YCuSi (P63/mmc), Ge substituting for Si, 1 in 8 | r²SCAN+SOC | electronic DOS in a window of about ±0.4 eV centered on the Fermi energy 0.408 states/eV per atom
Ti4C2GeSn (11-20) (P-6m2, #187), 7.8 Å thick film | vdW-DF | electronic DOS in a window of about ±0.2 eV centered on the Fermi energy 0.554 states/eV per atom
Pt-In compound Pt3In2 (P63/mmc, #194), Cd-for-In substitution (Cd_{In}) (site 2 of 3), 1 of 16 replaced | HISS | electronic DOS in a window of about ±0.4 eV centered on the Fermi energy 0.187 states/eV per atom
Ga2PAs (010) (P21/m, #11), 5.9 Å thick film | r²SCAN+SOC | valence band maximum below the vacuum level 5.07 eV
Zr8C5N (Immm, #71) | PBEsol | average volume per atom 14.4 Å^3/atom
calcium arsenide CaAs (P-62m, #189), (10-10) face, 4.5 Å thick film | PBEsol | specific surface energy 0.91 J/m^2
manganese platinum oxide MnPt3O8 (R-3m, #166), 2D sheet, 1-layer | GAM (remark: not the ground state) | valence band maximum below the vacuum level 7.13 eV
M-type GdTaO4 (110), 14.4 Å thick film | HSEsol | CBM depth below vacuum 0.95 eV
CoAsS (Pmn21), O substituting for S, 1 in 8 | LDA | electronic DOS in a window of about ±0.4 eV centered on the Fermi energy 0.184 states/eV per atom
Y2Cu2Ga (Immm), (100) surface, 8.2 Å film | LDA (remark: doubtful: it includes the strain energy of another functional's geometry) | specific surface energy 1.65 J/m^2
neptunium copper germanide NpCu2Ge2 (I4/mmm, #139), (100) face, 4.0 Å thick film | PBEsol | specific surface energy 1.57 J/m^2
scandium aluminum nitride Sc6AlN7 (R-3, #148), P-for-N substitution (P_{N}) (next to 6 Sc), 1 of 14 replaced | r2SCAN | substitution energy E_sub 3.92 eV